Simulation summary

- Ag$_5$SbS$_4$ (space group #36), Pb atom occupying a Sb lattice site ($\mathrm{Pb_{Sb}}$), 1 in 4: r2SCAN lattice constant a 7.784 Å, lattice constant b 12.52 Å, lattice constant c 8.710 Å, mean distance from the doped site to its 3 nearest neighbours 2.686 Å, change in volume per atom -0.128 %
- Mg3Cd3S5Se (space group Pm), neutral Cd vacancy (next to 3 S and 1 Se), 24-atom cell: r²SCAN50 (remark: doubtful: the moment doesn't fit the electron count, so bands are partly filled on this k-mesh) computed widest gap near the Fermi level 2.027 eV, computed gap between filled and empty levels 0.000 eV, net spin moment of the cell 1.5 μB, largest spin moment on one atom 0.344 μB